Computed values

Q: What does r2SCAN give for hexagonal Ni5Al [P-62m, #189]?
A: The density of electronic states at ε_F is 1.02 per eV per atom.

Q: What does r2SCAN give for TiNbSbO6 [P-1]?
A: The NN Ti–O separation is 1.78 Å, the NN Nb–O separation is 1.81 Å and the NN Sb–O separation is 2.00 Å.

Q: What does r2SCAN shifted to the HSE06 gap give for orthorhombic La2YSbO7 [Imma, #74]?
A: The static index of refraction (electronic only) is 1.95, the optical dielectric constant is 3.81, the refractive index at 589 nm is 1.98, the long-wavelength Δn is 0.012, the birefringence at a wavelength of 589 nm is 0.013 and the Abbe coefficient is 41.

Q: What does r2SCAN+U give for triclinic SrMn(PO4)2 [P-1, #2]?
A: The conduction-band density-of-states effective mass is 8.5 m_0, the effective DOS N_c (T = 300 K) is 6.2e+20 per cm³, the energy of the next same-spin conduction band above the lowest conduction band is 0.06 eV, the energy of the opposite-spin conduction band minimum above the CBM is 1.42 eV, the effective mass (holes) is 4.4 m_0 and the hole DOS effective mass is 4.9 m_0.

Q: What does HSE06 give for hexagonal InTa4S8 [P6_3/mmc, #194]?
A: The theoretical band-gap energy is 0.00 eV.

Q: What does r2SCAN give for Ca2Ir2Al [Immm]?
A: The electronic density of states N(E_F) with SO coupling is 0.42 per eV per atom and the spin-orbit-corrected cohesive energy E_coh is 4.77 eV/atom.

Task: estimate the r2SCAN result for orthorhombic Zr2CoN [Cmcm, #63].
Answer: formation energy per atom -1.05 eV/atom

Q: What does r2SCAN give for orthorhombic Mo12AlGe3 [Pmmm, #47]?
A: The lightness (L*) is 81, the CIE 1976 a* coordinate is -1, the CIELAB yellow-blue coordinate b* is 0.00 and the CIELAB chroma C* is 1.

Q: What does r2SCAN give for RbMnAtO6 [P312]?
A: The formation energy per atom is -1.09 eV/atom.

Task: estimate the r2SCAN result for Y6Zn23 [Fm-3m].
Answer: EFG V_zz (Y) 7.57 ×10²¹ V/m² and yttrium electric field gradient (EFG) asymmetry parameter 0.00

Q: What does r2SCAN shifted to the HSE06 gap + spin-orbit coupling give for monoclinic BiGa2AlS6 [C2/c, #15]?
A: The static index of refraction (electronic only) is 2.65, the optical dielectric constant is 7.00, the refractive index at 589 nm is 3.11, the long-wavelength Δn is 0.237, the birefringence at a wavelength of 589 nm is 0.375 and the absorption threshold for vertical transitions at α = 1 μm⁻¹ is 2.08 eV.

Q: What does HSE06 give for triclinic C18H13ClN2O [P-1, #2]?
A: The theoretical band-gap energy is 2.14 eV.

Q: What does r2SCAN give for SrCuGe2 [Cmcm]?
A: The imaginary part of the interband dielectric function at 0.5 eV is 44, the imaginary part of the interband dielectric function at 0.75 eV is 26, the imaginary part of the interband dielectric function at 1 eV is 19, the imaginary part of the interband dielectric function at 1.25 eV is 15, the imaginary part of the interband dielectric function at 1.5 eV is 12 and the imaginary part of the interband dielectric function at 2 eV is 10.

Task: estimate the r2SCAN result for tetragonal BaMg4In2 [P4_2/mnm, #136] (remark: elastically unstable).
Answer: mass density 3.99 g cm⁻³

Q: What does r2SCAN give for orthorhombic NaCuHg2F8 [Cmmm, #65]?
A: The formation energy per atom is -1.85 eV/atom.

Q: What does r2SCAN+rVV10 give for cubic CsPaS3 [Pm-3m, #221]?
A: The barycentre of the filled part of the S 3p band referenced to the valence band edge E_v is -1.89 eV.

Task: estimate the r2SCAN result for tetragonal Mn2Ni9Ga [P4/mmm, #123].
Answer: total magnetic moment per atom 1.00 μ_B/atom

Q: What does r2SCAN give for cubic Ta3Fe [Pm-3n, #223]?
A: The density of electronic states at ε_F is 0.67 per eV per atom.

Q: What does r2SCAN+U give for orthorhombic Dy3FeO6 [Cmc2_1, #36]?
A: The total mag. moment w/o 4f contribution is 5 μB per formula unit and the magnetization excluding 4f moments is 0.44 T.

Task: estimate the r2SCAN+rVV10 result for LiTlGe2Cl6 [C2/c].
Answer: thallium 6s occupation number per atom 2.0, barycentre of the filled part of the Tl 6s band referenced to the valence band edge E_v -3.57 eV, thallium 6p occupation number per atom 0.7, germanium 4s occupation number per atom 1.8, barycentre of the filled part of the Ge 4s band referenced to the valence band edge E_v -5.50 eV and germanium 4p occupation number per atom 1.6

Task: estimate the HSE06 result for FePtSbO6 [P-31c].
Answer: theoretical band-gap energy 2.69 eV

Task: estimate the r2SCAN+rVV10 result for orthorhombic C16H12N2O8Zn [Fdd2, #43].
Answer: m_e* along c 4.8 m_0, electron effective mass along a 7.0 m_0 and electron effective mass along b 41 m_0

Task: estimate the r2SCAN+U result for triclinic MgMn5Ti(PO4)6 [P1, #1].
Answer: NN P–O separation 1.49 Å, NN Ti–O separation 1.86 Å, NN Mn–O separation 1.87 Å and NN Mg–O separation 2.02 Å

Task: estimate the r2SCAN result for MgZrPd2Cu2Al2 [P-4m2].
Answer: absorption cross section per unit volume of a small sphere in water from 400 to 700 nm 18 μm²/μm³ and absorption cross section per unit volume of a small sphere in water from 700 to 1350 nm 6.6 μm²/μm³